Calculated properties

When Be migration by the interstitial mechanism in cubic Y2O3 (Ia-3) (path: the lowest for long-range travel, charge +2) is calculated with DFT-r2SCAN (remark: a rival form or path lies close; not checked against measurements), the activation energy for migration under hydrostatic strain, volume change -1.5% is 1.933 eV, the activation energy for migration under hydrostatic strain, volume change +1.5% is 2.097 eV, the minimum hopping barrier among orientations at ε_biaxial = -2% in the (001) plane is 1.787 eV, the minimum hopping barrier among orientations at ε_biaxial = +2% in the (001) plane is 1.937 eV, the migration energy at -1% strain under uniaxial stress along [110], most favorable orientation is 1.941 eV and the migration energy at +1% strain under uniaxial stress along [110], most favorable orientation is 2.030 eV.
When interstitial La diffusion in anatase titanium(IV) oxide (path: the lowest for long-range travel within one plane, charge +3) is calculated with DFT-r2SCAN (remark: a rival form or path lies close; it may have changed its form; not checked against measurements), the activation energy for migration under hydrostatic strain, volume change -1.5% is 1.263 eV, the activation energy for migration under -2% biaxial strain in the (001) plane is 1.397 eV and the activation energy for migration under +2% biaxial strain in the (001) plane is 1.380 eV.